DFT results

- MgCd4Se2Te3 in R3m, no. 160: r²SCAN V/N 32 Å³/atom
- Cd2Zn in C2/m: r²SCAN frequency of the lowest Γ-point optical mode (negative values denote imaginary frequencies) 35.49 cm-1
- Hf3SiO8 in I-42m: HSE06+BSE lowest direct exciton binding energy 0.810 eV, excitation energy of the lowest-lying bright excitonic state 6.035 eV, refractive index at 589 nm including excitonic effects 2.123
- In4N3Sb in Pm, no. 6: PET-OMat-S (machine-learned potential) ΔH_f 0.2 eV/atom
- Rb2Li2TeSe in Imma, +1% uniaxial strain along [001]: r²SCAN unit-cell edge length a 6.757 Å, b lattice parameter 6.795 Å, unit-cell edge length c 15.62 Å, D_calc 3.625 g cm⁻³, average nearest-neighbor distance 2.997 Å, shortest Te–neighbor distance in the first coordination shell 2.897 Å
- IrPtSn4 in P4/mmm, no. 123: PET-OMat-S (machine-learned potential) frequency of the lowest Γ-point optical mode (negative values denote imaginary frequencies) 73.70 cm-1
- Ir2Ni in P-3m1, no. 164: HISS calculated band gap E_g 0.0 eV
- Ti3Fe2In in P4/mmm: r²SCAN V/N 15 Å³/atom
- Ta2V2CN3 in Pm, no. 6: r²SCAN D_calc 10.88 g cm⁻³, average nearest-neighbor distance 2.108 Å, unit-cell edge length a 5.518 Å, b lattice parameter 2.884 Å, unit-cell edge length c 5.673 Å, conventional-cell β 118.9 degrees
- Sn3Ge3Se2Te4 in Cm, no. 8: PBE0 (remark: doubtful: the cell's symmetry or starting geometry may have kept it from a lower structure) calculated band gap E_g 1.0 eV
- Ca3Cu2Ga in P4/mmm, no. 123: GGA-PBEsol bulk modulus B 43 GPa
- NbPt in Pmma: r2SCAN+rVV10 electronic density of states near the Fermi level (within about 0.4 eV) 0.786 states/eV per atom
- CaCl2-type ruthenia in Pnnm, no. 58: r²SCAN D_calc 7.088 g cm⁻³, average nearest-neighbor distance 1.934 Å, unit-cell edge length a 4.479 Å, b lattice parameter 4.481 Å, unit-cell edge length c 3.107 Å, average distance from the O site to its first coordination shell 1.934 Å [observed: RuO2 (tetragonal, P42/mnm): density = 6970 kg/m³ (298 K)]
- MnCu2Sb in Fm-3m: GGA-PBEsol frequency of the lowest Γ-point optical mode (negative values denote imaginary frequencies) 115.5 cm-1
- ScSnIO6 in P312: HSE D_calc 4.984 g cm⁻³, average nearest-neighbor distance 1.976 Å, unit-cell edge length a 5.348 Å, unit-cell edge length c 5.200 Å, mean distance d_avg of the 6 nearest atoms from the Sn site 2.529 Å
- Ga2O3 (gallium sesquioxide) in Pbcn, no. 60, -2% uniaxial strain along [001]: GGA-PBEsol (remark: without LO-TO splitting) ω_max(Γ) 733 cm-1 [observed: unstrained Ga2O3 (β, C2/m): highest zone-centre phonon = 763 cm⁻¹ (298 K, Ag(10), highest Raman-active mode)]
- Fr2MoAgI6 in Fm-3m: optPBE-vdW G_H 8.38 GPa, Young's modulus E in the Hill approximation 22.21 GPa, second-order elastic constant C11 31.21 GPa, second-order elastic constant C12 16.32 GPa, second-order elastic constant C44 9.06 GPa, largest local magnetic moment (spin contribution) 2.455 Bohr magnetons
- CsRb2Br3F6 in C2/m, no. 12: r²SCAN V/N 28 Å³/atom
- rhombohedral LaFeO3 in R-3c, +2.4% biaxial strain in the (0001) plane: sX-LDA magnetic moment 1.0 μB/atom [observed: unstrained LaFeO3 (orthorhombic perovskite, Pnma): saturation moment per atom = 0.0088 μB (single crystal, in a saturating field, weak ferromagnetic moment of canted antiferromagnet)]
- BAl2As2Sb in Pm, no. 6: HSE ΔH_f -0.2 eV/atom
- Cd2HgZn3S6 in P3m1, no. 156: DFT-LDA average electron effective mass 0.09 m0
- Cd3SeC3 in P-6m2, no. 187, on the lattice of Ca3SeC3: HSE calculated band gap E_g 0.0 eV
- BaLuO6Br in P312, on the lattice of BaLuO6I: r²SCAN static ε_r 13
- ScAuCu in Cmcm, on the lattice of ScNiCu: N12 calculated band gap E_g 0.0 eV
- Ba2Mg2P2O in P63/mmc, no. 194: PET-OMat-S (machine-learned potential) frequency of the lowest Γ-point optical mode (negative values denote imaginary frequencies) 47.45 cm-1, orientation-averaged phonon thermal conductivity at 300 K 4.053 W/m-K, lattice thermal conductivity perpendicular to the c axis at 300 K 4.084 W/m-K, κ_L,c(300 K) 3.991 W/m-K, lattice thermal conductivity (κ_xx + κ_yy + κ_zz)/3 at 300 K with one isotope per element 4.090 W/m-K
- InGa6N7 in R3m, no. 160: optPBE-vdW calculated minimum direct band gap 0.774 eV
- LuRh3B2 in P6/mmm, no. 191: HSE V/N 13 Å³/atom
- NaLi3H4Se4 in C2, no. 5: HSEsol calculated band gap E_g 3.7 eV
- Cu2HgSiSTe2Se in Cm, no. 8, +3.6% shear strain between [001] and [010]: r²SCAN frequency of the lowest Γ-point optical mode (negative values denote imaginary frequencies) 22.08 cm-1
- TaVIr2O8 in Immm: SevenNet-0 (machine-learned potential) bulk modulus B 215 GPa
- BaPdCuSi in R3m, no. 160: MS-B86bl V/N 22 Å³/atom
- Rb2I2BrCl in Cm, no. 8, 1 + 1 superlattice: r²SCAN V/N 44 Å³/atom